Simulation summary

a-InGaZnO4 (6.9 OH/nm²), O atom (bonded to O, and to Ga of the surface) of intact adsorbed O3, coverage 0.86 × 10¹⁴ cm⁻²; r²SCAN ΔSCF on r²SCAN+rVV10 geometries (remark: its lab check passed, but had no case like this; one small patch, and a learned potential made the glass; the surface is metastable, as it has a lower form; a bond of the surface opens); EB(O 1s) (adsorbate-free surface E_vac = 0, calibrated to one experimental line) 536.57 eV; O 1s CLS relative to the substrate component 2.03 eV; O 1s CLS in the initial-state approximation, relative to the substrate peak 1.26 eV; final-state contribution to the O 1s core-level shift relative to the substrate peak 0.77 eV
α-quartz SiO2 (space group P3221), B on Si's site next to B on Si's site, charge -1, spin 1/2, about C1 symmetry, nucleus: B with 4 O at 1.43 to 1.59 Å, part of the defect, 1.59 Å from the atom with the most spin; HSE06 hybrid DFT; e²qQ/h for ¹¹B 1.13 MHz; nuclear quadrupole coupling asymmetry η 0.22; atomic spin population (Voronoi partitioning) -0.011 electrons; net s-electron spin within the atom's projector augmented-wave sphere -0.004 electrons; p-projected spin magnetization within the atom's PAW sphere -0.012 electrons
a-HfO2 (6.7 OH/nm²), RuO4 adsorbed, 1.19 nm² supercell; transition-state theory on HSE06-D3(BJ)//r²SCAN+rVV10 (remark: not checked against measurements; a structure isn't fully relaxed; one patch of a glass that a learned potential made); Arrhenius activation energy of molecular desorption at 250 °C 0.65 eV; log10 of the molecular desorption rate constant in s⁻¹ at 150 °C 8.1; log10 of the molecular desorption rate constant in s⁻¹ at 250 °C 9.6; log10 of the molecular desorption rate constant in s⁻¹ at 350 °C 10.6; log10 of the molecular desorption rate constant in s⁻¹ at 450 °C 11.2
HCOO on Ru(0001) in the presence of preadsorbed Cp (1.9 × 10¹⁴ cm⁻²), surface cell area 1.59 nm²; RPBE//rev-vdW-DF2 (remark: the same calculation in rev-vdW-DF2 missed its lab check on clean surfaces; the clean surface's cell may differ in width); ΔE_ads relative to the clean surface (positive = weaker adsorption) -0.04 eV
bare W(110), O atom (in C5MoO5; bonded to C, and to 2 W of the surface) of the adsorbed product of the step Mo(CO)6 → Mo(CO)5* + CO*, coverage 0.88 per nm²; r²SCAN ΔSCF on r²SCAN+rVV10 geometries (remark: not checked against measurements; the product may have lower forms); core-level shift (CLS) of O 1s, after addition of the surface's pre-adsorption work function, with respect to O bound to C in the free hexacarbonylmolybdenum(0) molecule -3.47 eV; initial-state part of the O 1s shift (relative to O bonded to C in gaseous hexacarbonylmolybdenum, after adding the adsorbate-free surface's work function) -0.45 eV; final-state (screening) part of the O 1s shift (relative to O bonded to C in gaseous hexacarbonylmolybdenum, after adding the adsorbate-free surface's work function) -3.02 eV